Within DFT (r2SCAN), Ir$_2$Co$_4$AlGa$_5$ (space group I4/mmm) is found to have a mean density of states in a window of roughly ±0.4 eV centred on E$_F$ of 0.349 states/eV per atom, a spin polarization near E$_F$ of 19.99 % and a largest on-site spin moment of 0.711 μ_B.
SnO$_2$ (space group Cc) was studied in hybrid DFT (HSE06), where its calculated VBM–CBM gap equals 3.94 eV. As measured, SnO2 (phase not stated) has a band gap of 3.6 eV (macroscopic bulk).